When a (1 0 0) slab of Cs₂PdHgCl₆ in I4/mmm (14.8 Å thick) is calculated with optB88-vdW, the CBM depth below vacuum is 4.81 eV.
We ran WC on a (1 0 0) slab of CdZn₂O₃ in I4̄m2 (8.3 Å thick) and found that its CBM depth below vacuum is 4.49 eV.
When a (112̄0) slab of HgZn₂Se₂Te in P3m1 (6.3 Å thick) is calculated with DFT (r2SCAN), the CBM depth below vacuum is 4.02 eV.
We ran rev-vdW-DF2 on an ultrathin sheet of TiS₂ in R3m (3-layer stack) (remark: doubtful) and found that its CBM depth below vacuum is 6.21 eV.
When an ultrathin sheet of GaAlSeS in P3̄m1 (1 ML) is calculated with r²SCAN+D3(BJ) (remark: doubtful), the CBM depth below vacuum is 3.39 eV.
We ran DFT (r2SCAN) on an ultrathin sheet of MgSn₄ZnO₆ (remark: doubtful) and found that its CBM depth below vacuum is 2.58 eV.
When a (100) film of SrO2 (about 10 Å thick) is calculated with DFT (r2SCAN), the CBM depth below vacuum is 1.29 eV.
We ran MS-PBEl on a (112̄0) slab of CaPdSeO₆ in P312 (10.0 Å thick) and found that its CBM depth below vacuum is 5.38 eV.
We ran hybrid DFT (HSE06) on an ultrathin sheet of InTaOBr₄ in C2 (1 ML) and found that its CBM depth below vacuum is 4.95 eV.
When a (0 1 0) slab of Y₄CuIn in P2₁/m (3.5 Å thick) is calculated with r²SCAN+SOC, the CBM depth below vacuum is 2.75 eV.
When a (0 1 0) slab of SrCuBiSe₃ in P2₁/m (4.1 Å thick) is calculated with hybrid DFT (HSE06), the CBM depth below vacuum is 2.92 eV.
When a (1 0 0) slab of In₂Ga₂BAs₅ in I4̄m2 (4.0 Å thick) is calculated with DFT (r2SCAN), the CBM depth below vacuum is 4.11 eV.
We ran HISS on a (1 0 0) slab of Cd₃Zn₂S₂Te₃ in Imm2 (6.4 Å thick) and found that its CBM depth below vacuum is 3.60 eV.
When a (1 1 0) slab of K₂HgTe₂ in C2/m (14.6 Å thick) is calculated with hybrid DFT (HSE06), the CBM depth below vacuum is 1.42 eV.
We ran DFT-PBEsol on a (1 1 0) slab of InAsO₄ in I4₁/amd (9.7 Å thick) and found that its CBM depth below vacuum is 6.11 eV.
We ran WC on a (112̄0) slab of Ga₃B₂NP₄ in R3m (3.4 Å thick) and found that its CBM depth below vacuum is 3.82 eV.
We ran DFT (r2SCAN) on a (0 1 0) slab of Y₂CrMnO₆ in P2₁/c (8.5 Å thick) (remark: not the ground state) and found that its CBM depth below vacuum is 3.73 eV.
We ran PBEsol+SOC on a (1 0 0) slab of GdTe₂ in P4/nmm (8.8 Å thick) and found that its CBM depth below vacuum is 4.62 eV.
We ran hybrid DFT (HSE06) on the (100) surface of NaAg2Cl3 in I4/mmm (7.8 Å film) and found that its CBM depth below vacuum is 3.22 eV.
We ran AM05 on a (0 0 1) slab of BaScCuTe₃ in P2₁/m (9.2 Å thick) and found that its CBM depth below vacuum is 3.84 eV.
We ran DFT (LDA) on neutral In_Ga (site 1 of 5) in a sheet of InGa₅TeSe₅ (periodic cell with 36 atoms) and found that its CBM depth below vacuum is 4.28 eV.
We ran SG4 on an ultrathin sheet of SnTeS₄ in C2/m (2-layer stack) and found that its CBM depth below vacuum is 5.00 eV.
We ran r²SCAN+D3(BJ) on an ultrathin sheet of Sb₂Te₃ in P3̄m1 (1 ML) and found that its CBM depth below vacuum is 4.14 eV.
We ran mBEEF on an ultrathin sheet of HfZrSSe₃ in Cm (2-layer stack) (remark: doubtful) and found that its CBM depth below vacuum is 5.30 eV.
We ran rVV10 on an ultrathin sheet of Hf₃Ti₂S₄Se₆ in Cm (1 ML) and found that its CBM depth below vacuum is 5.49 eV.
We ran DFT (r2SCAN) on a (0 1 0) slab of Rb₂LiAs in Cmcm (16.4 Å thick) and found that its CBM depth below vacuum is 2.21 eV.
When a (1 1 0) slab of ordered MgS₀.₅Te₀.₅ in I4̄2d (4.3 Å thick) is calculated with HISS, the CBM depth below vacuum is 2.76 eV.
When the (010) surface of SrI2 in Pbca (15.2 Å film) is calculated with DFT-PBEsol, the CBM depth below vacuum is 2.78 eV.
We ran BEEF-vdW on a (0 1 0) slab of ordered Rb₀.₄Na₀.₆Br in C2/m (4.5 Å thick) and found that its CBM depth below vacuum is 2.25 eV.
We ran DFT-PBEsol on the (101) surface of K2SCl4Br2 in I4/m (17.0 Å film) and found that its CBM depth below vacuum is 4.42 eV.
We ran DFT (r2SCAN) on the (001) surface of CaBi2O4 in C2/m (12.2 Å film) and found that its CBM depth below vacuum is 3.31 eV.
We ran HSE03+SOC on an ultrathin sheet of ZrSe₂I₂ in C2/m (4-layer stack) and found that its CBM depth below vacuum is 4.33 eV.